monoclinic PbSnHf2O8 (No. 5) | r2SCAN | calculated density: 9.626 g/cm^3 | mean nearest-neighbour (NN) spacing: 2.055 Å | cell length a: 7.039 Å | length of lattice vector b: 10.62 Å | lattice constant c: 5.123 Å | conventional-cell β: 133.1 deg